Simulation summary

Crystal, Space group, System, Theory, Result
Ba8NBi4F, C2/m, -0.5% axial strain in the [001] direction, LDA, "energy relative to the unstrained cell 0.188 meV/atom; uniaxial stress, positive in tension -0.329 GPa"
Ge3Sn3N8, P-6, +2.4% biaxial strain in the (0001) plane, PET-MAD-S 1.6 (machine-learned potential), "energy relative to the unstrained cell 13.54 meV/atom; mean in-plane stress, positive in tension 6.358 GPa"
B5P3As2, R3m, +1.5% axial strain in the [0001] direction, GFN1-xTB (tight binding), "energy relative to the unstrained cell 2.995 meV/atom; uniaxial stress, positive in tension 5.120 GPa"
FePtNi, P3m1, biaxially strained by +2% in the (0001) plane, SevenNet-l3i5 (machine-learned potential), "energy relative to the unstrained cell 8.233 meV/atom; mean in-plane stress, positive in tension 4.215 GPa"